Simulation summary

Calculations on orthorhombic LaSn [Cmcm] (at the r2SCAN equilibrium geometry, lattice constants ordered c < a < b) with r2SCAN + Boltzmann transport with a constant mean free path (remark: this method missed its lab check; so anisotropic that a polycrystal's value can lie far from the mean) yield an apparent Hall density at T = 295 K based on the magnitude of the average RH of 2.18 ×10²² cm⁻³ and a Hall mobility per nanometre of carrier mean free path (T = 295 K) of 1.22 cm²/(V s).